Calculated properties

Ag2ZnGeSe3Te (Ama2) was studied in PBEsol, where its V/N equals 25.6 Å³/atom. Within PBEsol, MgAlInGeO6 (R3) is found to have an E_form of -2.31 eV per atom.